Formula & Symmetry & Case & Theory & Remark & Result \\
\hline
hexagonal TiB2 & P6/mmm, #191 & Zn incorporated on the Ti sublattice (Zn_Ti) & DFT-r2SCAN & - & Bader charge on Zn 0.92 e; local magnetic moment on Zn 0 Bohr magnetons; relaxation volume 1.3 Å3; nearest Zn–B separation 2.39 angstrom; nearest Zn–Ti separation 3.01 angstrom \\
hexagonal GaN & - & Sr incorporated on the Ga sublattice (Sr_Ga), charge 0, spin 1/2, about Cs symmetry, nucleus: Ga with 4 N at 1.94 to 2.00 Å, 4.94 Å from the atom with the most spin & DFT-HSE06 & the isotropic part lacks core polarization & A_iso(⁶⁹Ga) -4.69 MHz; ⁶⁹Ga anisotropic hyperfine parameter b (A∥ = a + 2b) 0.17 MHz \\
added Ni atom in a-Zr2Al2O7 & - & charge state +2, averaged over the lowest-energy site in each cell & DFT-r2SCAN & this method missed its lab check; a learned potential made the glass & shortest Ni–X distance (X = any atom) 1.98 angstrom \\
gas-phase ligand-exchange reaction MoO2I2 + Al(C2H5)3 → MoO2(C2H5)I + Al(C2H5)2I & - & - & PW6B95-D3(BJ)//ωB97X-D3(BJ) & not checked against measurements; the saddle lies below the separated products & Δ‡H at 298 K (singlet PES, referenced to separated reactants) -53.6 kJ/mol \\
reactant complex of the gas-phase abstraction Ir(acac)3 + CH3 → Ir(CH3C(O)CHC(CH2)O)(acac)2 + CH4 & - & doublet; acac: acetylacetonate & ωB97X-D3(BJ) & - & entropy difference ΔS vs. free reactants (298 K, 1 bar) -93.4 J/(mol K); total Hirshfeld charge of the reactant 1 fragment 0.02 e; α minus β electron population on the first reactant's atoms 0.03 \\
a-InGaO (In:Ga = 1:2) & - & O atom (bonded to 2 In and 1 Ga; 3.89 Å from the defect) at interstitial H (charge -1; as H on metal; nearest metals Ga at 1.8 Å, In at 2.0 Å, In at 2.7 Å, Ga at 3.2 Å and In at 3.4 Å) & HSE06 on r²SCAN geometries & such values missed their lab check; a learned potential made the glass; usually not the lowest form at this charge & C_Q (e²qQ/h) of ¹⁷O 6.34 MHz \\
Os_1 on monolayer MoSe2 & - & - & r²SCAN+rVV10 & - & nearest-neighbour distance to Se at the saddle point for the most facile hop 2.52 angstrom; elevation above the unadsorbed surface's outermost atom at the activated state of the easiest hop 1.84 angstrom; Bader partial charge at the lowest-barrier hop's transition state 0.14 e; adatom spin moment magnitude (Hirshfeld) at the lowest-barrier hopping saddle point 3.12 Bohr magnetons \\
In-Ga-Zn oxide (amorphous, 10:1:1 metal atomic ratio) & - & O atom (bonded to 3 In; 3.23 Å from the defect) at an O vacancy with one H 2.3 Å away (charge -1; as H on metal; the missing O was bonded to 3 In; the metals nearest to the vacant site are In at 1.5 Å, In at 1.9 Å, In at 2.3 Å, In at 3.1 Å and In at 3.5 Å) & DFT-r2SCAN & not checked against measurements; a learned potential made the glass; it may ionize in a larger cell; metals trap two of the electrons, and in HSE06 such forms are almost never as stable as charge +1; without the cell's charged background, about 0.2 eV higher per unit of positive charge; with the core hole its sign may differ & O 1s binding energy shift without final-state effects, relative to the O average in the defect-free film -0.46 eV; initial-state O 1s core-level binding energy shift relative to the same atom in the defect-free structure 0.00 eV \\
the gas-phase oxidative addition Ru(dmbd)(CO)2 + PH3 → RuH(dmbd)(PH2)(CO)2 & - & dmbd: 2,3-dimethylbutadiene & transition-state theory with Eckart tunneling on r²SCAN-D4//ωB97X-D3(BJ) & the same calculation in ωB97M-V missed its lab check on rates; a lower saddle may exist; overstated, as the saddle lies below the reactants; may be far slower at low pressure; the pair may be trapped as a complex & log10 k at 100 °C (high-pressure limit, k in cm³ molecule⁻¹ s⁻¹) -9.4; log10 k at 200 °C (high-pressure limit, k in cm³ molecule⁻¹ s⁻¹) -9.8; log10 k at 300 °C (high-pressure limit, k in cm³ molecule⁻¹ s⁻¹) -10.4; log10 k at 400 °C (high-pressure limit, k in cm³ molecule⁻¹ s⁻¹) -10.8 \\
second saddle point on the aqueous OH⁻/N(CH3)4⁺ cleavage path of the Si-Ge bond of SiH2(OH)-GeH3 (cluster model of SiGe), OH⁻ attacking & - & 3 further explicit waters, etchant at 1 mol/L, its parts already together, associative path; at this point: Si-Ge breaks & B3LYP-D4/C-PCM & - & Si–Ge(leaving group) distance 2.711 angstrom; magnitude of the imaginary vibrational frequency 45 cm⁻¹ \\
(101) ZnF2 & - & reaction Zn(CH3)* + F* + Al(CH3)3(g) → Zn(CH3)2* + AlF(CH3)2(g) at a top Zn atom (originally bonded to 5 F), surface area of 1.32 nm² per cell & ωB97M-V//r²SCAN+rVV10 & not checked against measurements; a state may be metastable & energy change on ligand uptake 0.08 eV \\
beta-Ga2O3 & - & Re incorporated on the Ga sublattice (Re_Ga), charge +3, spin 1/2, on the Ga site with 6 O at a mean 2.00 Å, about Cs symmetry, nucleus: Ga with 4 O at 1.80 to 1.99 Å, 3.44 Å from the atom with the most spin & DFT-HSE06 & the isotropic part lacks core polarization & smallest-magnitude principal value of the ⁶⁹Ga hyperfine tensor 6.27 MHz; ⁶⁹Ga A-tensor eigenvalue of intermediate magnitude 6.36 MHz; gallium-69 hyperfine parameter along the principal axis of strongest coupling 7.43 MHz \\
(111) face of bare rhodium & - & ordered monolayer of the sulfonic acid C8H18O3S (R-SO3H → RSO3* + ½ H2, R = octyl), packing density 4.02 molecules/nm², 1 per supercell & r²SCAN+rVV10 on rev-vdW-DF2 geometries & this kind of calculation missed its lab check; such changes were mostly too negative & work function change upon coating -2.58 eV \\
an extra Cl atom in amorphous Ta75Si25 & - & in one cell, at the most stable site, with nearby atoms Ta 2.35, Ta 2.38, Ta 2.38, Ta 2.40, Ta 2.47, Ta 2.48 Å away & DFT-r2SCAN & a most stable site has a host atom moved to another place, and a lower one may have been missed; a learned potential made the glass & wavenumber of the lowest of three localised chlorine modes in a rigid host 237 cm⁻¹; partial-Hessian vibrational frequency (only the Cl atom displaced, middle of three modes) 357 cm⁻¹; highest of the three Cl vibrational frequencies with host atoms fixed 392 cm⁻¹ \\
zincblende GaAs & F-43m, #216 & Si–Si defect pair (Si_As–Si_As), charge 0, atom: Si with 4 Ga at 2.38 to 2.45 Å, part of the defect & DFT-r2SCAN & the ground state's spin is unsure & QTAIM atomic charge of Si in the ground state -0.11 e \\
cubic AlSc & Pm-3m, #221 & isolated [100] nanowire with a diameter of 1.08 nm, made, Al8Sc8 per period, 16 atoms in total & RPBE on rescaled r²SCAN geometries & not checked against measurements & energy per atom relative to the bulk crystal at 0 K 0.602 eV/atom; (E − E_bulk)/A at 0 K (A the nominal surface area) 1.32 J/m^2 \\
HCHO* → HCO* + H* on Ru(0001) precovered with 11.8 F/nm² & - & in-plane cell area 1.02 nm² & rev-vdW-DF2 & the barrier may be far too high, as the path may not begin at the reactant's lowest pose & d(C–H) at the transition state for the bond being cleaved 1.67 angstrom; magnitude of the TS imaginary frequency with the slab atoms held fixed 455 cm⁻¹; net charge on the adsorbate at the saddle point (Bader partitioning) 0.25 e; ZPE correction to Ea,fwd -0.19 eV \\
planar-constrained hexagonal h-AlN with 25% of the cations replaced by Ca and 25% by Ge & - & unstressed, disorder represented by a single Al24Ca12Ge12N48 quasirandom cell & DFT (LDA) & not checked against measurements & unit-cell edge length a 3.446 angstrom; cell parameter c 4.369 angstrom \\
near-interfacial O vacancy in the HfO2/InP(001) heterostructure (In-terminated substrate) & - & 1.2 Å into the amorphous HfO2 from interface 1, the upper cation-terminated (001) face of InP against HfO2, at a site bonded to 2 Hf + 1 In & DFT-HSE06 & one site in one model; a nearby site is lower; a lower state of another sort isn't counted; a lower structure may be missing; this method missed its lab check & effective electron correlation energy, U_eff, of the defect in charge state +1 -0.15 eV \\
bare Co(0001) & - & Ru atom (bonded to 6 C, and to 4 Co of the surface) of intact adsorbed RuCp2, coverage 1.19 per nm² & r²SCAN+rVV10 & partly dissociated, with a bond stretched by over 18%; at best metastable, as a reacted form is lower & distance from Ru to its nearest bonded C neighbour 2.22 angstrom; longest Ru–C bond 2.28 angstrom; smallest r(Ru–Co) to a substrate atom 2.38 angstrom; longest adsorbate–surface Ru–Co bond 3.08 angstrom; perpendicular height above the outermost heavy atom of the adsorbate-free substrate 2.0 angstrom \\
In-Ga-Zn oxide (amorphous, 2:1:1 metal atomic ratio) & - & O atom (bonded to 1 In, 1 Ga and 2 Zn; 3.00 Å from the defect) at an O vacancy with one H 2.3 Å away (charge -1; as H on metal; the missing O was bonded to 1 In, 1 Ga and 1 Zn; the metals nearest to the vacant site are Ga at 1.6 Å, In at 1.8 Å, Zn at 2.6 Å, Zn at 2.9 Å and Ga at 3.4 Å) & DFT-r2SCAN & not checked against measurements; a learned potential made the glass; metals trap two of the electrons, and in HSE06 such forms are almost never as stable as charge +1; without the cell's charged background, about 0.2 eV higher per unit of positive charge; with the core hole its sign may differ & O 1s binding energy shift without final-state effects, relative to the O average in the defect-free film 0.08 eV; initial-state O 1s core-level binding energy shift relative to the same atom in the defect-free structure 0.16 eV \\
gaseous AsO2I & - & name: iododioxoarsenic & binary-encounter-Bethe (BEB) theory on G0W0 levels//ωB97X-D3(BJ) & this method missed its lab check & maximum of the total ionization cross section σ_ion(E) for electron collisions 10.9 Å² \\
bare MgO (100) substrate & - & F atom (in C4F5; bonded to C, and to Mg of the surface; one of 2 alike) of reacted hexafluorobutadiene (split into C4F5 (on Mg and O) and F (on Mg)), at a coverage of 0.71/nm² & PBEsol ΔSCF on r²SCAN+rVV10 geometries & its lab check passed, but had no case like this; other products may be lower & F 1s binding energy (referenced to the vacuum level of the adsorbate-free surface, calibrated to one measured line) 691.42 eV \\
a single Zn adatom on Fe(100) & - & - & r²SCAN+rVV10 & this method missed its lab check on metal adatoms & E_ads (vs. isolated atom, negative = bound) -1.579 eV \\
Si-I & - & Si–As defect pair (Si_i–As_Si), net spin moment: 1 μB for charge +2, 0 μB for charge +1, metastable defect configuration for charge +1 & HISS & one charge is never the lowest (negative U); it has rearranged away from the named sites; the pair isn't bound at some charges; such values missed their lab check & vertical optical emission energy, conduction band to defect, charge +2 before capture 0.61 eV; vertical excitation energy from the defect level to the CBM, initial charge state +1 1.16 eV; vertical emission energy for radiative capture of a hole by the defect in charge state +1 0.26 eV; E_abs for hole photoemission to the valence band from q = +2 (vertical) 0.80 eV \\
clean (111) surface of copper & - & C atom (bonded to 2 C and Co, and to Cu of the surface) of intact adsorbed dicobalt hexacarbonyl tert-butylacetylene, at a coverage of 0.67/nm² & RPBE ΔSCF on r²SCAN+rVV10 geometries & its lab check passed, but had no case like this; partly dissociated, with a bond stretched by over 18% & C 1s core-level binding energy relative to EF (calibrated against one experimental peak) 283.33 eV \\
low-density a-InGaZnO4 model with ρ = 5.53 g·cm⁻³ & - & O atom (neighbours Ga at 1.85 Å (which has 4 O), Ga at 1.89 Å (4 O), Zn at 2.03 Å (4 O); 2.53 Å from the defect) at an O vacancy (charge +2; the missing O was bonded to 1 In, 1 Ga and 1 Zn; nearest metals Zn at 2.4 Å, In at 2.5 Å, Ga at 2.7 Å, Zn at 3.0 Å and In at 3.2 Å), smeared by 1 eV, energy axis anchored to the peak position measured for ZnO & LAK with a full core hole on r²SCAN geometries & not checked against measurements; a learned potential made the glass & peak photoabsorption cross section in the single-peaked O K-edge spectrum 1.52 Mb \\
a-HfO2 on monolayer WSe2 & - & Se vacancy (charge 0; 1.6 Å into the monolayer WSe2 from the interface; nearest its centre are W at 2.4 Å, W at 2.4 Å and W at 2.5 Å) in a stack & PBEsol on HSE06+D3(BJ) geometries & atoms' shifts narrowly missed their lab check; one small model of the interface & change in W 4f binding energy on introducing the defect (initial-state model, 2-atom average at 2.4 Å from the defect centre) 0.06 eV; defect-induced initial-state ΔEB(W 4f) for one atom at a distance of 2.5 Å from the defect center 0.05 eV; defect-induced initial-state ΔEB(O 1s) for one atom at a distance of 3.0 Å from the defect center -0.05 eV; change in Se 3d binding energy on introducing the defect (initial-state model, 2-atom average at 3.1 Å from the defect centre) 0.01 eV; change in Se 3d binding energy on introducing the defect (initial-state model, 3-atom average at 3.2 Å from the defect centre) -0.01 eV; defect-induced initial-state ΔEB(Se 3d) for one atom at a distance of 3.3 Å from the defect center 0.00 eV \\
Ge(100)-p(2×2) (clean, buckled dimers) & - & N atom (bonded to 2 C and Sn; one of 2 alike) of intact adsorbed Sn(NMe2)4, at a coverage of 0.78/nm² & HSE06 ΔSCF on r²SCAN+rVV10 geometries & its lab check passed, but had no case like this; at best metastable, as a reacted form is lower; less sure, as electrons probably drifted into a level that the hole pulls down & N 1s binding energy (referenced to the vacuum level of the adsorbate-free surface, calibrated to one measured line) 403.37 eV \\
surface reaction Al(CH3CH(CH2)CH3)Cl2(ads) → AlCl2(ads) + CH3CH(CH2)CH3(ads) on the Al termination of Ni2Al3(10-11) & - & - & RPBE//rev-vdW-DF2 & - & intrinsic activation energy of the surface step, from the adsorbed reactant 1.19 eV; transition-state level on the energy profile, with the gas-phase reactant as zero -0.29 eV \\
anatase TiO2 with 1 Lu for Ti and 1 interstitial H in 16 formula units & - & lowest arrangement found, stress-free, space group Pm, the ideal anatase cell's axes a ≤ b, single domain at 0 K and fixed strain & r²SCAN+rVV10 with PBEsol's Born charges and ε∞ & this method missed its lab check; seems to include a switch that may be irreversible & secant permittivity along a between ±1 MV/cm 74.0; P(1 MV/cm) − P(0) along a in the stiffer sense 4.98 μC/cm2; energy stored per unit volume at 1 MV/cm along a, in the less easily polarised sense 2.43 J/cm³; dielectric polarisation induced along a by a 1 MV cm⁻¹ field in the higher-permittivity sense 7.95 μC/cm2; stored energy density ∫E dP from 0 to 1 MV/cm along a, in the softer sense 3.31 J/cm³ \\
wurtzite ZnO & P6_3mc, #186 & P incorporated on the O sublattice (P_O), total magnetic moment 1 μB for q = +2 and 0 μB for q = +1 & DD-r²SCAN + one-dimensional multiphonon theory with HSE06 coupling & one charge is never the lowest (negative U); other routes probably dominate; such values missed their lab check badly, and real capture can be far faster & direct nonradiative multiphonon electron capture cross section at T = 300 K, initial charge state +2 1.9e-18 cm² \\